Simulation summary

We ran GGA-PBEsol on BaLuTe$_{2}$F (P4/mmm, #123) and found that its V/N is 29.6 Å³ per atom.

We ran GGA-PBEsol on Cs2LiCrH6 (P-3m1) (spins alternating (0001) planes) and found that its V/N is 16.3 Å³ per atom.